Relaxed structures from a DFT study of interstitial C near the interface of SiO2 on 4H-SiC(1-100)

They can include metastable forms and reference structures, such as a clean host or a free molecule. Learned potentials proposed many of the starting structures, and made any amorphous part.

A periodic cell (C81H4O69Si112, charge +1, net moment 1 μB), relaxed in r2SCAN:
266
Lattice="12.3112 0 0 0 10.0772 0 -0.1149 0.7693 25.09" pbc="T T T"
C 4.635 7.182 0.142
Si 4.535 5.27 0.182
C 1.529 7.19 0.232
H 3.067 10.041 0.181
Si 1.504 5.304 0.303
C 7.775 7.031 0.257
Si 7.668 5.131 0.367
C 10.743 7.062 0.541
Si 10.714 5.256 0.565
Si 3.041 2.785 1.131
C 12.291 4.545 1.117
C 6.058 4.572 1.116
Si 3.094 7.771 1.132
Si 6.17 7.764 1.074
Si -0.006 2.645 1.157
Si 6.106 2.685 1.156
C 9.203 4.517 1.233
C 3.039 4.68 1.195
Si 0.041 7.803 1.168
Si 9.182 7.792 1.241
C 3.068 9.638 1.203
C 6.186 9.648 1.173
C 9.206 9.661 1.222
C 12.271 9.658 1.208
Si 9.22 2.665 1.277
Si 4.611 0.206 2.039
C 1.539 2.105 2.037
C 4.563 2.101 2.018
Si 1.531 0.211 2.06
Si 7.671 0.196 2.119
Si 10.755 0.187 2.125
C 7.649 2.091 2.086
C 10.778 2.078 2.103
Si 6.106 5.224 2.919
C -0.008 7.122 2.93
C 3.076 7.148 2.92
C 6.163 7.122 2.873
Si -0.013 5.223 2.965
Si 9.207 5.224 3.006
Si 3.061 5.259 2.959
C 9.22 7.122 2.982
Si 1.528 2.715 3.831
Si 4.585 2.717 3.816
C 1.521 4.607 3.839
C 4.589 4.607 3.833
C 7.654 4.6 3.831
Si 7.671 7.749 3.845
Si 1.539 7.763 3.833
Si 4.619 7.762 3.804
C 1.523 9.649 3.832
C 4.613 9.649 3.818
Si 7.666 2.712 3.855
Si 10.768 2.709 3.867
C 10.761 4.602 3.852
Si 10.769 7.748 3.859
C 7.682 9.635 3.867
C 10.759 9.631 3.873
Si -0.007 0.195 4.744
Si 3.068 0.195 4.717
Si 6.138 0.197 4.731
C -0.006 2.091 4.73
C 3.058 2.091 4.711
C 6.126 2.09 4.707
C 9.219 2.09 4.732
Si 9.221 0.192 4.755
Si 1.519 5.237 5.63
Si 4.6 5.236 5.608
Si 7.672 5.235 5.619
Si 10.763 5.236 5.634
C 1.528 7.132 5.61
C 4.615 7.133 5.585
C 7.683 7.126 5.61
C 10.768 7.126 5.623
Si -0.015 2.716 6.509
Si 3.059 2.715 6.489
Si 6.139 2.714 6.481
Si 9.225 2.716 6.514
C -0.021 4.605 6.518
C 3.064 4.605 6.505
C 6.134 4.601 6.484
C 9.222 4.605 6.5
Si -0.01 7.754 6.52
Si 3.076 7.753 6.497
Si 6.148 7.756 6.494
Si 9.225 7.754 6.51
C -0.011 9.64 6.51
C 3.066 9.641 6.49
C 6.148 9.642 6.495
C 9.229 9.641 6.517
C 4.604 2.088 7.342
C 1.516 2.088 7.373
C 7.68 2.091 7.371
C 10.767 2.098 7.41
Si 1.527 10.272 7.39
Si 4.607 10.27 7.372
Si 7.687 10.274 7.391
Si 10.767 10.276 7.411
Si -0.028 5.236 8.305
Si 3.072 5.232 8.296
Si 6.14 5.235 8.257
Si 9.225 5.238 8.286
C -0.017 7.129 8.299
C 3.08 7.127 8.28
C 6.162 7.126 8.258
C 9.229 7.13 8.28
Si 1.508 2.707 9.145
Si 4.612 2.715 9.1
Si 7.68 2.718 9.146
C 7.673 4.605 9.119
C 4.618 9.626 9.132
Si 10.768 2.723 9.205
C 1.513 4.597 9.159
C 4.626 4.604 9.18
C 10.744 4.614 9.225
Si 4.641 7.742 9.157
Si 1.534 7.753 9.169
Si 7.693 7.758 9.168
Si 10.75 7.758 9.197
C 1.523 9.639 9.162
C 7.697 9.644 9.159
C 10.771 9.647 9.182
C 3.073 2.058 9.93
C 6.127 2.081 9.981
C 9.213 2.092 10.041
Si 3.083 10.238 10.016
Si 6.147 10.274 10.015
C 0.004 2.103 10.115
Si -0.006 10.277 10.086
Si 9.233 10.285 10.061
Si 1.513 5.243 10.923
Si 7.666 5.245 10.872
C 1.541 7.134 10.945
C 4.687 7.123 10.939
C 7.701 7.143 10.949
Si 4.67 5.23 10.997
Si 10.738 5.267 11.035
C 10.732 7.159 10.999
Si 3.06 2.711 11.63
Si 6.086 2.687 11.74
Si 9.228 2.697 11.82
C 3.06 4.598 11.757
C 9.139 4.574 11.805
Si 3.134 7.71 11.785
Si -0.012 7.766 11.824
Si 6.195 7.809 11.847
C 3.099 9.58 11.789
C 6.157 9.683 11.783
C 9.238 9.703 11.845
Si 0.007 2.76 11.932
C 6.223 4.561 11.882
C -0.012 4.651 11.909
Si 9.199 7.826 11.881
C -0.003 9.631 11.871
C 4.534 2.098 12.617
C 1.632 2.059 12.655
C 7.622 2.126 12.659
C 10.759 2.094 12.725
Si 1.585 10.232 12.66
Si 4.607 10.285 12.668
Si 7.669 10.336 12.695
Si 10.785 10.298 12.783
O 8.705 4.954 13.177
O 3.317 6.942 13.239
O 12.239 7.087 13.32
Si 3.023 5.351 13.461
O 6.414 7.489 13.474
O 9.009 7.563 13.511
Si 7.161 4.461 13.56
Si 0.118 5.484 13.588
H 10.699 2.477 13.753
O 7.318 2.845 13.911
O 2.136 2.517 13.964
H 4.629 9.82 14.072
Si 3.779 2.783 14.152
O 1.594 5.267 14.196
O 1.726 9.683 14.166
O 7.637 9.714 14.207
O 4.025 4.413 14.342
Si 7.692 8.083 14.341
O 10.854 9.807 14.342
O 11.429 4.925 14.713
O 6.647 5.127 14.912
O 4.203 2.11 15.533
Si 1.79 9.009 15.619
O 2.849 7.78 15.73
O 7.709 7.787 15.933
O 0.284 8.497 15.941
Si 11.248 9.402 15.861
Si 11.328 4.65 16.298
Si 6.097 5.185 16.431
O 5.092 6.459 16.534
O 10.96 3.094 16.555
O 10.03 8.672 16.591
O 2.287 10.185 16.625
O 11.594 0.627 16.73
O 10.088 5.531 16.812
Si 3.976 7.56 16.883
Si 4.162 2.876 16.96
O 5.45 3.824 17.02
O 2.915 3.897 17.122
O 0.41 4.946 17.106
Si 8.596 8.316 17.22
O 4.572 9.065 17.222
O 7.403 5.275 17.34
Si 11.691 2.002 17.499
Si 3.484 10.209 17.718
O 0.901 2.461 17.784
Si 1.487 3.972 17.853
Si 8.878 5.531 17.874
O 4.101 1.611 17.984
O 7.901 9.602 17.956
O 3.152 7.12 18.22
O 8.795 7.111 18.316
O 9.182 4.291 18.9
O 11.015 1.92 18.963
O 2.846 9.65 19.108
O 1.72 4.411 19.394
O 7.931 1.803 19.537
Si 3.101 8.098 19.512
Si 7.978 10.218 19.47
Si 8.616 3.237 20.021
O 9.409 9.674 19.995
O 4.555 8.046 20.169
O 11.605 8.129 20.41
O 6.796 9.526 20.382
O 1.938 7.585 20.473
Si 11.225 2.106 20.559
O 6.782 6.85 20.634
O 7.632 4.247 20.861
Si 1.137 4.327 20.895
Si 5.949 8.229 20.905
O 9.828 2.806 21.024
O 0.143 3.051 21.006
Si 10.634 9.317 20.965
Si 0.507 7.31 21.134
O 0.296 5.702 21.174
O 11.445 10.705 21.201
Si 7.53 5.727 21.498
O 2.385 4.116 21.951
O 8.967 6.395 21.982
O 9.985 8.784 22.357
O 5.555 8.289 22.48
O 0.551 7.913 22.637
O 6.711 5.529 22.907
Si 9.284 7.552 23.07
O 2.973 8.917 23.08
H 8.29 4.307 23.539
Si 2.726 4.49 23.489
Si 1.448 8.793 23.637
Si 4.525 8.882 23.574
O 0.82 10.312 23.705
O 5.017 10.448 23.72
C 7.603 5.094 23.838
O 4.067 5.407 23.772
O 10.526 0.806 23.947
O 7.681 0.878 23.889
O 1.449 5.421 23.904
O 8.04 8.133 23.95
O 10.458 6.972 24.183
Si 12.023 1.039 24.579
Si 6.19 1.096 24.566
Si 9.1 1.174 24.638
O 2.848 3.252 24.576
O -0.089 2.663 24.76
O 5.972 2.708 24.763
O 9.149 2.798 24.859

A periodic cell (C81H4O69Si112), relaxed in r2SCAN:
266
Lattice="12.3112 0 0 0 10.0772 0 -0.1149 0.7693 25.09" pbc="T T T"
C 11.147 6.908 0.116
C 7.744 7.055 0.139
C 4.633 7.213 0.139
O 10.221 7.955 0.051
Si 7.618 5.162 0.158
Si 4.54 5.297 0.16
C 1.639 7.19 0.223
H 3.057 10.049 0.175
Si 1.522 5.304 0.299
Si 10.728 5.126 0.431
C 6.075 4.599 1.04
Si 6.17 7.795 1.017
Si 6.09 2.727 1.136
Si 3.041 2.795 1.126
C 0.018 4.534 1.15
C 9.13 4.556 1.13
Si 0.126 7.744 1.127
Si 3.129 7.786 1.133
Si 0.009 2.661 1.153
Si 9.176 2.713 1.229
C 3.056 4.687 1.182
Si 9.045 7.95 1.171
C 12.24 9.632 1.186
C 3.059 9.652 1.2
C 6.165 9.687 1.161
C 9.116 9.807 1.235
Si 1.506 0.207 2.039
Si 4.598 0.231 2.025
C 1.543 2.099 2.034
C 4.56 2.124 2.009
Si 10.721 0.209 2.091
Si 7.62 0.285 2.123
C 10.755 2.108 2.057
C 7.611 2.158 2.084
C 6.169 7.15 2.83
Si -0.01 5.228 2.927
Si 3.064 5.274 2.942
Si 6.123 5.25 2.864
Si 9.186 5.266 2.893
C 0.015 7.126 2.909
C 3.085 7.162 2.919
C 9.226 7.172 2.869
Si 1.525 2.73 3.813
Si 4.582 2.739 3.8
Si 10.75 2.737 3.82
Si 7.655 2.759 3.837
C 1.525 4.62 3.831
C 4.602 4.629 3.801
C 7.658 4.645 3.799
C 10.735 4.631 3.793
Si 1.537 7.771 3.816
Si 4.625 7.782 3.78
Si 7.677 7.78 3.792
Si 10.774 7.769 3.787
C 1.513 9.658 3.821
C 4.607 9.67 3.808
C 10.746 9.653 3.847
C 7.665 9.667 3.856
Si -0.022 0.212 4.715
Si 3.058 0.21 4.699
Si 6.128 0.221 4.72
Si 9.211 0.216 4.729
C 3.055 2.107 4.7
C 6.121 2.116 4.698
C 9.209 2.116 4.709
C 12.288 2.112 4.702
Si 1.516 5.251 5.607
Si 4.601 5.255 5.58
Si 7.669 5.263 5.581
Si 10.746 5.257 5.579
C 1.525 7.145 5.6
C 10.757 7.147 5.574
C 4.615 7.151 5.568
C 7.684 7.154 5.571
Si -0.029 2.734 6.478
Si 3.051 2.731 6.471
Si 6.132 2.734 6.464
Si 9.218 2.736 6.487
C 3.062 4.622 6.489
C 6.132 4.622 6.463
C 9.214 4.626 6.473
C 12.275 4.623 6.487
Si -0.023 7.768 6.486
Si 3.07 7.767 6.478
Si 6.147 7.775 6.468
Si 9.223 7.774 6.474
C -0.023 9.657 6.491
C 3.055 9.656 6.479
C 6.138 9.661 6.487
C 9.221 9.662 6.498
C 4.596 2.104 7.33
C 1.502 2.105 7.355
C 7.673 2.107 7.354
C 10.757 2.115 7.393
Si 1.513 10.286 7.372
Si 4.596 10.285 7.358
Si 7.68 10.29 7.373
Si 10.758 10.292 7.392
Si 6.131 5.249 8.233
C 6.155 7.141 8.239
Si 3.061 5.246 8.279
Si 12.268 5.249 8.274
Si 9.216 5.253 8.257
C -0.032 7.142 8.275
C 3.07 7.14 8.266
C 9.22 7.147 8.255
Si 1.492 2.719 9.127
Si 4.6 2.727 9.083
Si 7.671 2.73 9.125
C 1.494 4.61 9.146
C 7.664 4.618 9.097
Si 1.518 7.764 9.149
Si 4.631 7.754 9.14
Si 7.685 7.771 9.148
C 4.603 9.638 9.123
C 7.688 9.656 9.146
Si 10.757 2.736 9.185
C 4.615 4.616 9.166
C 10.734 4.627 9.207
Si 10.738 7.771 9.177
C 1.506 9.651 9.153
C 10.761 9.66 9.172
C 3.058 2.068 9.913
C 6.116 2.091 9.962
C 9.203 2.101 10.025
Si 3.066 10.247 10.007
Si 6.136 10.284 9.998
C -0.01 2.117 10.107
Si -0.02 10.289 10.084
Si 9.223 10.294 10.05
Si 7.654 5.253 10.847
Si 1.487 5.253 10.917
C 1.521 7.144 10.93
C 4.672 7.132 10.928
C 7.688 7.152 10.934
Si 4.653 5.239 10.982
Si 10.723 5.276 11.017
C 10.716 7.168 10.987
Si 3.04 2.718 11.612
Si 6.072 2.693 11.718
C 3.038 4.605 11.745
Si 9.215 2.701 11.8
C 9.126 4.578 11.779
Si 3.115 7.714 11.772
Si -0.028 7.776 11.813
Si 6.182 7.817 11.834
C 3.079 9.586 11.789
C 6.144 9.692 11.767
C 9.226 9.71 11.842
Si -0.013 2.769 11.926
C 6.212 4.567 11.859
C -0.043 4.664 11.927
Si 9.182 7.834 11.875
C -0.018 9.64 11.881
C 1.614 2.065 12.644
C 4.518 2.106 12.594
C 7.608 2.129 12.637
C 10.74 2.1 12.723
Si 1.571 10.238 12.677
Si 4.594 10.292 12.654
Si 7.654 10.34 12.683
Si 10.766 10.303 12.801
O 8.701 4.96 13.152
O 3.285 6.941 13.226
O 12.225 7.109 13.314
Si 7.157 4.464 13.526
Si 2.99 5.35 13.453
O 6.395 7.503 13.463
O 8.985 7.573 13.508
Si 0.076 5.511 13.621
H 10.675 2.495 13.747
O 2.119 2.535 13.948
O 7.312 2.85 13.889
Si 3.763 2.786 14.129
H 4.625 9.832 14.058
O 1.562 5.266 14.197
O 1.722 9.727 14.204
O 7.617 9.724 14.198
O 4.001 4.415 14.331
Si 7.668 8.093 14.344
O 10.823 9.829 14.374
O 11.382 5.061 14.806
O 6.644 5.131 14.87
O 4.187 2.081 15.494
Si 1.767 9.001 15.641
O 2.814 7.756 15.71
O 7.669 7.799 15.937
O 0.253 8.496 15.936
Si 11.199 9.38 15.893
Si 11.323 4.635 16.368
Si 6.097 5.161 16.388
O 11.029 3.043 16.462
O 5.079 6.423 16.46
O 9.988 8.609 16.605
O 2.274 10.113 16.718
O 11.527 0.569 16.825
Si 3.984 7.536 16.822
Si 4.176 2.838 16.926
O 5.459 3.79 16.96
O 2.927 3.849 17.103
O 0.429 4.904 17.143
O 10.096 5.374 17.092
O 4.612 9.035 17.114
O 7.401 5.249 17.287
Si 8.543 8.287 17.257
Si 11.691 1.989 17.5
Si 3.557 10.156 17.719
O 0.921 2.404 17.768
O 4.151 1.573 17.945
Si 1.51 3.913 17.858
Si 8.785 5.466 18.037
O 7.856 9.573 18.013
O 3.215 7.102 18.187
O 8.7 7.079 18.361
O 11.004 2.064 18.956
O 8.85 4.283 19.167
O 3.099 9.591 19.17
O 1.781 4.346 19.39
Si 3.296 8.015 19.526
Si 8.027 10.096 19.57
O 7.871 1.677 19.8
O 9.563 9.668 19.847
O 4.775 7.816 20.106
Si 8.507 3.15 20.321
O 11.751 8.144 20.339
O 2.11 7.546 20.482
O 7.022 9.183 20.507
Si 11.254 2.122 20.561
Si 1.188 4.322 20.893
Si 10.733 9.306 20.89
O 0.162 3.079 21.018
O 9.864 2.739 21.116
O 0.392 5.727 21.133
Si 0.641 7.332 21.085
Si 6.05 7.976 21.065
O 11.547 10.7 21.112
O 6.662 6.479 21.212
O 7.634 4.021 21.409
O 2.433 4.108 21.947
O 9.058 6.33 21.979
Si 7.652 5.517 22.075
O 9.993 8.803 22.227
O 5.483 8.307 22.532
O 0.662 7.952 22.571
Si 9.426 7.53 23.04
O 2.97 9.03 23.082
H 11.618 6.452 23.32
Si 2.761 4.501 23.482
Si 1.465 8.827 23.646
Si 4.496 8.949 23.603
O 4.108 5.423 23.743
O 7.35 5.408 23.692
O 0.771 10.313 23.697
O 5 10.508 23.72
O 8.023 8.045 23.816
O 7.657 0.889 23.863
O 10.494 0.959 23.897
O 1.482 5.428 23.89
C 10.82 6.775 23.974
Si 6.184 1.14 24.556
Si 11.985 1.056 24.569
Si 9.064 1.26 24.607
O 2.878 3.266 24.57
O 5.973 2.75 24.748
O -0.058 2.672 24.765
O 9.046 2.887 24.8

A periodic cell (C81H4O69Si112), relaxed in r2SCAN:
266
Lattice="12.3112 0 0 0 10.0772 0 -0.1149 0.7693 25.09" pbc="T T T"
Si 10.808 4.64 0.045
C 11.087 7.148 0.028
C 7.766 7.08 0.13
C 4.627 7.216 0.135
Si 7.655 5.166 0.156
Si 4.55 5.299 0.153
C 1.597 7.188 0.239
H 3.046 10.055 0.175
Si 1.516 5.299 0.293
C 6.092 4.61 1.03
Si 6.168 7.8 1.021
Si 6.09 2.735 1.131
Si 3.05 2.804 1.129
C 0.022 4.544 1.131
C 9.193 4.542 1.067
Si 3.114 7.788 1.131
Si 9.057 8.012 1.136
Si 0.044 2.655 1.163
Si 9.143 2.713 1.237
C 3.064 4.695 1.175
Si 0.113 7.761 1.188
C 12.239 9.642 1.208
C 3.052 9.654 1.198
C 6.157 9.691 1.162
C 9.098 9.854 1.251
Si 1.51 0.216 2.05
Si 4.593 0.236 2.023
C 4.562 2.131 2.01
C 10.757 2.117 2.038
Si 10.716 0.229 2.098
Si 7.601 0.302 2.133
C 1.562 2.103 2.053
C 7.591 2.167 2.103
Si 9.228 5.269 2.822
C 6.171 7.155 2.827
C 9.249 7.188 2.825
Si 12.293 5.223 2.901
Si 3.069 5.279 2.935
Si 6.134 5.255 2.853
C 0.011 7.123 2.932
C 3.085 7.168 2.917
Si 1.533 2.739 3.82
Si 4.587 2.745 3.8
Si 10.753 2.745 3.807
Si 7.655 2.775 3.839
C 1.525 4.628 3.818
C 4.61 4.635 3.794
C 10.742 4.636 3.779
C 7.685 4.662 3.766
Si 1.543 7.775 3.825
Si 4.628 7.789 3.778
Si 7.688 7.785 3.772
Si 10.77 7.78 3.792
C 1.515 9.661 3.827
C 4.607 9.677 3.807
C 10.745 9.663 3.85
C 7.664 9.671 3.856
Si -0.02 0.219 4.717
Si 3.061 0.217 4.702
Si 6.13 0.228 4.721
Si 9.21 0.225 4.728
C -0.021 2.119 4.698
C 3.061 2.113 4.704
C 6.124 2.125 4.701
C 9.212 2.124 4.702
Si 1.519 5.255 5.598
Si 4.608 5.26 5.572
Si 7.684 5.271 5.558
Si 10.75 5.261 5.566
C 1.529 7.149 5.602
C 4.619 7.157 5.564
C 7.694 7.161 5.555
C 10.757 7.153 5.571
C 6.143 4.63 6.45
Si -0.027 2.74 6.474
Si 3.056 2.737 6.471
Si 6.136 2.742 6.463
Si 9.222 2.742 6.482
C 3.067 4.628 6.482
C 9.221 4.632 6.464
C 12.278 4.629 6.479
Si -0.02 7.774 6.484
Si 3.075 7.772 6.478
Si 6.154 7.78 6.459
Si 9.225 7.781 6.47
C -0.021 9.662 6.491
C 3.059 9.661 6.48
C 6.14 9.666 6.485
C 9.223 9.668 6.497
C 4.601 2.11 7.33
C 1.505 2.11 7.352
C 7.678 2.113 7.351
C 10.76 2.12 7.39
Si 1.516 10.291 7.372
Si 4.6 10.291 7.358
Si 7.683 10.296 7.371
Si 10.761 10.298 7.391
Si 6.138 5.255 8.223
Si 9.221 5.258 8.25
C 6.161 7.147 8.231
Si 3.065 5.25 8.273
Si 12.271 5.254 8.269
C -0.029 7.147 8.273
C 3.074 7.145 8.264
C 9.223 7.152 8.25
Si 1.496 2.724 9.124
Si 4.604 2.732 9.081
Si 7.676 2.735 9.122
C 1.498 4.614 9.141
C 7.669 4.623 9.091
Si 1.522 7.768 9.147
Si 4.636 7.758 9.136
Si 7.689 7.776 9.144
C 4.607 9.642 9.122
C 7.692 9.661 9.143
Si 10.761 2.74 9.182
C 4.621 4.621 9.158
C 10.737 4.632 9.202
Si 10.741 7.775 9.174
C 1.51 9.655 9.152
C 10.765 9.664 9.171
C 3.061 2.072 9.911
C 6.121 2.095 9.96
C 9.207 2.105 10.023
Si 3.07 10.251 10.006
Si 6.14 10.288 9.997
Si 9.227 10.299 10.048
C -0.007 2.121 10.105
Si -0.016 10.293 10.082
Si 7.657 5.257 10.842
Si 1.491 5.256 10.913
C 1.524 7.147 10.928
C 4.676 7.135 10.923
C 7.692 7.156 10.93
Si 4.657 5.242 10.976
Si 10.726 5.279 11.014
C 10.72 7.172 10.984
Si 3.044 2.72 11.611
Si 6.076 2.696 11.715
C 3.042 4.608 11.74
Si 9.218 2.705 11.799
C 9.128 4.582 11.777
Si 3.12 7.717 11.768
Si -0.025 7.779 11.81
Si 6.185 7.821 11.83
C 3.083 9.588 11.787
C 6.148 9.695 11.765
C 9.229 9.714 11.839
Si -0.009 2.772 11.925
C 6.215 4.57 11.854
C -0.039 4.666 11.924
Si 9.185 7.837 11.872
C -0.014 9.643 11.88
C 1.618 2.067 12.644
C 4.522 2.109 12.592
C 7.611 2.134 12.635
C 10.743 2.103 12.721
Si 1.575 10.239 12.679
Si 4.598 10.294 12.652
Si 7.657 10.344 12.681
Si 10.769 10.305 12.798
O 8.701 4.965 13.15
O 3.292 6.942 13.221
O 12.228 7.11 13.312
Si 2.996 5.351 13.449
Si 7.156 4.468 13.524
O 6.397 7.506 13.459
O 8.987 7.577 13.505
Si 0.08 5.512 13.619
H 10.678 2.497 13.745
O 2.123 2.537 13.947
O 7.313 2.855 13.887
Si 3.767 2.786 14.129
H 4.63 9.834 14.055
O 1.568 5.268 14.192
O 1.729 9.725 14.206
O 7.619 9.728 14.196
O 4.003 4.415 14.329
Si 7.669 8.097 14.341
O 10.824 9.825 14.369
O 11.392 5.06 14.807
O 6.633 5.133 14.866
O 4.194 2.074 15.489
Si 1.771 8.993 15.641
O 2.818 7.747 15.71
O 7.669 7.803 15.935
O 0.254 8.489 15.93
Si 11.202 9.375 15.887
Si 11.335 4.635 16.37
Si 6.099 5.15 16.39
O 11.032 3.044 16.466
O 5.074 6.405 16.485
O 9.99 8.608 16.603
O 2.276 10.098 16.727
O 11.532 0.567 16.813
Si 3.974 7.519 16.836
Si 4.184 2.822 16.926
O 5.47 3.774 16.962
O 2.937 3.836 17.099
O 0.442 4.897 17.144
O 10.112 5.381 17.096
O 4.609 9.014 17.132
O 7.415 5.237 17.272
Si 8.544 8.289 17.254
Si 11.696 1.983 17.496
Si 3.556 10.139 17.731
O 0.926 2.394 17.763
O 4.155 1.556 17.944
Si 1.522 3.901 17.857
Si 8.793 5.465 18.03
O 7.864 9.576 18.014
O 3.181 7.094 18.191
O 8.696 7.078 18.355
O 11.009 2.045 18.953
O 8.86 4.284 19.162
O 3.098 9.577 19.185
O 1.801 4.322 19.39
Si 3.277 7.996 19.539
Si 8.021 10.097 19.572
O 7.881 1.68 19.801
O 9.546 9.644 19.872
O 4.766 7.775 20.093
Si 8.522 3.154 20.318
O 11.741 8.12 20.359
O 2.094 7.541 20.51
O 6.991 9.199 20.497
Si 11.262 2.105 20.558
Si 1.199 4.296 20.89
Si 10.73 9.289 20.901
O 0.184 3.043 21.012
O 9.879 2.74 21.111
O 0.385 5.688 21.114
Si 0.621 7.292 21.109
Si 6.036 7.979 21.055
O 11.543 10.682 21.11
O 6.709 6.508 21.209
O 7.657 4.035 21.407
O 2.443 4.096 21.948
O 9.097 6.322 22.039
Si 7.672 5.527 22.079
O 10.008 8.8 22.256
O 5.439 8.304 22.511
O 0.622 7.874 22.61
Si 9.378 7.564 23.072
O 2.933 9.015 23.096
Si 2.771 4.5 23.482
Si 1.425 8.791 23.649
Si 4.47 8.947 23.598
O 4.117 5.425 23.736
O 7.345 5.429 23.687
O 0.707 10.264 23.686
O 4.979 10.504 23.719
O 7.966 8.105 23.797
O 7.639 0.863 23.857
O 10.489 1.086 23.906
O 1.493 5.43 23.884
H 10.712 4.251 24.235
C 10.634 6.949 24.26
Si 6.169 1.136 24.552
Si 11.985 1.06 24.58
Si 9.032 1.283 24.608
O 2.895 3.27 24.574
O 5.959 2.746 24.748
O 0.061 2.638 24.793
O 8.899 2.887 24.816
O 10.146 8.989 25.085
